Calculated properties

Formula, Space group, Case, Method, Remark, Result
Mn2FeCo, Pmm2, "ε_[001] = +2%, uniaxial", MACE-MPA-0 (machine-learned potential), -, E_strained − E_unstrained 3.600 meV/atom; longitudinal stress in uniaxial tension (+) or compression (−) 5.395 GPa
BiMn2SbO6, R3, "+2.25% (0001) biaxial strain, out-of-plane dimension fixed", PET-OMat-S (machine-learned potential), -, E_strained − E_unstrained 9.400 meV/atom; direction-averaged in-plane stress σip (positive for tension) 4.769 GPa
smithsonite (ZnCO3), -, (0001) in-plane biaxial strain of +0.8%, MACE-MPA-0 (machine-learned potential), -, E_strained − E_unstrained 0.989 meV/atom; direction-averaged in-plane stress σip (positive for tension) 1.993 GPa
rock-salt SiC, Fm-3m, "+3% biaxial strain in the (001) plane, other dimensions held", PET-MAD-S 1.6 (machine-learned potential), -, E_strained − E_unstrained 24.86 meV/atom; direction-averaged in-plane stress σip (positive for tension) 14.98 GPa
ZrPtS4, P2/m, (100) in-plane biaxial strain of -3%, DFT (LDA), -, E_strained − E_unstrained 17.46 meV/atom; direction-averaged in-plane stress σip (positive for tension) -5.144 GPa
Ge2STe, R3m, +0.5% biaxial strain in the (10-10) plane, DFT-PBE, -, E_strained − E_unstrained 0.216 meV/atom; direction-averaged in-plane stress σip (positive for tension) 0.276 GPa
8H-ZnS, -, (0001) in-plane biaxial strain of +1.2%, Stillinger-Weber (force field), -, E_strained − E_unstrained 1.649 meV/atom; direction-averaged in-plane stress σip (positive for tension) 1.100 GPa
Sc4AlN5, Immm, (010) in-plane biaxial strain of +2.4%, PET-MAD-S 1.6 (machine-learned potential), -, E_strained − E_unstrained 16.73 meV/atom; direction-averaged in-plane stress σip (positive for tension) 9.743 GPa
TaWNi6, P-6m2, (0001) in-plane biaxial strain of -2.4%, DFT (r2SCAN), doubtful, E_strained − E_unstrained 23.92 meV/atom
Sb2S3, -, "2D sheet, +2.4% uniaxial strain along the shortest lattice vector", DFT (LDA), -, E_strained − E_unstrained 3.478 meV/atom; uniaxial stress (tension positive) 1.807 N/m
Hf2SnSiO8, I-4m2, +1.5% biaxial strain in the (001) plane, DFT-PBE, -, E_strained − E_unstrained 5.115 meV/atom; direction-averaged in-plane stress σip (positive for tension) 4.642 GPa
NbWS2Te2, -, "sheet, +1% biaxial strain in its plane", PET-MAD-S 1.6 (machine-learned potential), -, E_strained − E_unstrained 2.341 meV/atom; average in-plane stress (tensile positive) 1.082 N/m
Bi3SbSeTe5, Pm, "ε_[100] = -1.6%, uniaxial", PBE+D3(BJ), -, E_strained − E_unstrained 1.263 meV/atom; longitudinal stress in uniaxial tension (+) or compression (−) -0.778 GPa
Si2GeO6, C222, "ε_[100] = +2.4%, uniaxial", PBE+D3, -, E_strained − E_unstrained 2.742 meV/atom; longitudinal stress in uniaxial tension (+) or compression (−) 2.561 GPa
Si5C3Ge2, Imm2, "ε_[001] = +3%, uniaxial", PET-MAD-S 1.6 (machine-learned potential), -, E_strained − E_unstrained 7.574 meV/atom; longitudinal stress in uniaxial tension (+) or compression (−) 6.123 GPa
TaNbO5, P21/m, "-3.6% uniaxial strain along [010], other dimensions held", DFT-PBEsol, doubtful, E_strained − E_unstrained 20.88 meV/atom